With r²SCAN+rVV10 on r²SCAN geometries, we obtain for one impact of a neutral 15 eV Ar atom on p(2×2)-reconstructed Si(100) (initially bare, buckled dimers) after an uptake of 10.2 Cl atoms nm⁻² (normal incidence, aimed at a point 0.1 Å from the middle of the widest gap between the top atoms, trajectory passing 0.29 Å from Cl 1.1 Å below the top and 0.60 Å from Si 3.0 Å below the top, slab at 0 K, at peak force on the projectile) (remark: not checked against measurements; one trajectory, not a mean) a PE vs. resting slab + distant projectile of 8.06 eV.
Calculations on one impact of a neutral 25 eV O atom on adsorbate-free monoclinic HfO2(-111) (θ = 0°, aim point 0.1 Å from the topmost Hf atom, impact parameters 1.69 Å to O at the top and 0.10 Å to Hf at 0.9 Å below the top, T = 0 K, at peak force on the projectile) with PBEsol on r²SCAN geometries (remark: not checked against measurements; one trajectory, not a mean) yield a PE vs. resting slab + distant projectile of 21.32 eV.
Calculations on one impact of a neutral 5 eV F atom on bare TiN(100) (incident along the normal, on a line that passes 1.08 Å from N at the top and 1.12 Å from Ti 0.2 Å below the top, slab at 0 K, at the moment of the greatest force on the projectile) with RPBE on r²SCAN geometries (remark: not checked against measurements; one trajectory, not a mean) yield a PE vs. resting slab + distant projectile of 2.71 eV.
Calculations on one impact of a neutral 25 eV He atom on restructured variant of non-crystalline Si3N4 carrying both NH and F (incident along the surface normal, on a trajectory passing 1.77 Å from the H atom 0.7 Å above the top and 1.30 Å from the N atom at the top, substrate at 0 K, at the moment of maximum force on the projectile) with HSE06 on r²SCAN geometries (remark: not checked against measurements; one trajectory, not a mean; a learned potential made the glass) yield a PE vs. resting slab + distant projectile of 13.75 eV.
With RPBE on r²SCAN geometries, we obtain for one impact of a neutral 25 eV Ar atom on α-cristobalite SiO2(101) with 4.9 single silanols per nm² (θi = 0°, b = 0.60 Å from H at +0.1 Å and 1.31 Å from O at −0.3 Å relative to the top, T_slab = 0 K, at max force on the projectile) (remark: not checked against measurements; one trajectory, not a mean) a PE vs. resting slab + distant projectile of 5.71 eV.